Crystal, Space group, Functional, Isotropic aggregate VS [km/s], Debye temperature from elastic constants [K]
Ga2InAlSc2N6, "C2, monoclinic", SevenNet-l3i5 (machine-learned potential), 3.832, 576.4
Ti2CN, "P4/mmm, tetragonal", DFT (PBEsol), 6.312, 977.6
Sn2Pt3PdTi4Si2, "Cmm2, orthorhombic", PET-OMAD-S (machine-learned potential), 2.611, 332.5
Hf2Te2HF3, "Fmmm, orthorhombic", PET-MAD-S 1.6 (machine-learned potential), 2.446, 283.3
SnGe3, "Fmm2, orthorhombic", DFT (PBEsol), 2.285, 252.4
Li2NaN3C3O3, "Cm, monoclinic", MACE-MPA-0 (machine-learned potential), 1.968, 280.1
CuIn3Y4, "Im-3m, cubic", r2SCAN meta-GGA, 2.265, 256.0
In3AsP2, "Cmc21, orthorhombic", GFN1-xTB (tight binding), 2.069, 230.7
Al4PAs3, "Pm, monoclinic", GFN1-xTB (tight binding), 2.952, 353.2
Li4AlGa3O8, P1, SevenNet-l3i5 (machine-learned potential), 3.567, 530.7
PdPt5ZnAl, I212121, PET-OMat-S (machine-learned potential), 1.936, 262.8
NbTaB2, "Amm2, orthorhombic", DFT (PBEsol), 4.493, 660.9
BPS2O2, "C2, monoclinic", DFT (PBEsol), 4.101, 545.4
In2Al2Sb3As, "Cmm2, orthorhombic", DFT (PBE), 2.299, 240.6
Au2AgNaF8, "I422, tetragonal", DFT (PBEsol), 1.570, 216.2
Mo8VTaGe3Si3, "C2, monoclinic", PET-OMat-S (machine-learned potential), 3.461, 467.7